DFT results

Calculations on B_C + H near the 4H-SiC/SiO2 interface (polar faces) (1.3 Å into the 4H-SiC from its (0001) silicon-face interface with SiO2 (interface 1)) with HISS (remark: one site in one model; its depth differs with its charge; not checked against measurements) yield a reaction energy of defect passivation against molecular H2, with the Fermi level half the band gap above the 4H-SiC valence band edge (positive if endothermic, negative if exothermic) of -0.21 eV.